With DFT (LDA), we obtain for hexagonal SrAuAs (P-6m2, no. 187) ((0001) biaxial strain, ε = +1.6%) a volume of 23.8 Å³ per atom.

Calculations on CaMn2As2 (P4/nmm) with DFT (r2SCAN) (remark: not the ground state) yield a volume of 20.7 Å³ per atom.